Computed values

* bare W(110) surface, F atom (bonded to 2 W of the surface; one of 2 alike) of reacted XeF2 (split into Xe (on W) and 2 × F (on W)), adsorption density 0.88 nm⁻²: PBEsol ΔSCF on r2SCAN+rVV10 geometries (remark: not checked against measurements; other products may be lower) chemical shift of the fluorine 1s binding energy relative to fluorine bonded to xenon in XeF2 vapour, corrected by adding the work function of the adsorbate-free surface -2.05 eV
* dried amorphous SiO2 surface with strained, exposed Si and a free OH density of 1.4 nm⁻², F atom (in FN; bonded to N; accepting an H bond from O) of reacted NF3 (split into FNO (with O from the slab, with no bond to the surface) and 2 × F (on Si)), adsorption density 0.69 nm⁻²: HSE06 ΔSCF on r2SCAN+rVV10 geometries (remark: not checked against measurements; one small patch, and a learned potential made the glass; the surface is metastable, as it has a lower form; other products may be lower; less sure, as electrons probably drifted into a level that the hole pulls down) F 1s core-level shift (CLS) from the line of F bound to N in gas-phase NF3 -4.60 eV
* bare, unpassivated (-111) surface of the monoclinic polymorph of HfO2, F atom (bonded to C, and to Hf of the surface) of intact adsorbed CF4, adsorption density 0.76 nm⁻²: r2SCAN ΔSCF on r2SCAN+rVV10 geometries (remark: not checked against measurements) F 1s core-level shift (CLS) from the line of F bound to C in gas-phase CF4 -0.53 eV, initial-state F 1s chemical shift referenced to C-bonded F in the free CF4 molecule 1.10 eV, final-state effect on the F 1s core-electron binding energy shift from F bonded to C in gaseous CF4 -1.63 eV
* diamond cubic silicon, substitutional Sn dopant complexed with the F interstitial (Sn_Si–F_i), charge -1, atom: F with 1 Si at 1.82 Å, part of the defect: PBEsol ΔSCF on r2SCAN geometries (remark: such values missed their lab check, which had only other elements; one k-point can split like atoms by about 0.3 eV) ΔE_B(F 1s) relative to F_i (q = +1) -3.97 eV
* hexagonal gallium nitride, B incorporated on the Ga sublattice complexed with the F interstitial (B_Ga–F_i), charge -1, atom: F with 1 B at 1.37 Å, part of the defect: r2SCAN ΔSCF (remark: such values missed their lab check, which had only other elements) F 1s XPS chemical shift vs. F on the N site (q = +2) -2.30 eV, initial-state contribution to the F 1s core-level shift relative to substitutional F on the N site in charge state +2 -3.30 eV, core-hole screening contribution to the F 1s binding-energy shift with respect to substitutional F_N with charge +2 1.00 eV
* α-Al2O3 (0001) (hydroxylated, bridging OH: 15.3 nm⁻²), F atom (bonded to Mo) of intact adsorbed MoF6, adsorption density 0.73 nm⁻²: HSE06 ΔSCF on r2SCAN+rVV10 geometries (remark: not checked against measurements; a bond of the surface opens; less sure, as electrons probably drifted into a level that the hole pulls down; a charge-transfer final state, so the main line may lie higher) F 1s core-level shift (CLS) from the line of F bound to Mo in gas-phase MoF6 -3.68 eV
* bare Ru(0001) surface, F atom (bonded to Mo, and to Ru of the surface; F-Mo 2.10 Å, F-surface Ru 2.19 Å; one of 2 alike) of intact adsorbed MoF6, adsorption density 0.99 nm⁻²: RPBE ΔSCF on r2SCAN+rVV10 geometries (remark: not checked against measurements; at best metastable, as a reacted form is lower) chemical shift of the fluorine 1s binding energy relative to fluorine bonded to molybdenum in MoF6 vapour, corrected by adding the work function of the adsorbate-free surface -4.77 eV
* bare NiSi(010), in the setting Pnma, whose b is the shortest axis, F atom (bonded to Si of the surface) of reacted CF3 (split into CF2 (on Si) and F (on Si)), coverage 0.89 per nm²: RPBE ΔSCF on r2SCAN+rVV10 geometries (remark: not checked against measurements; the thin slab distorts; the surface is metastable, as it has a lower form; other products may be lower) chemical shift of the fluorine 1s binding energy relative to fluorine bonded to hydrogen in HF vapour, corrected by adding the work function of the adsorbate-free surface -4.90 eV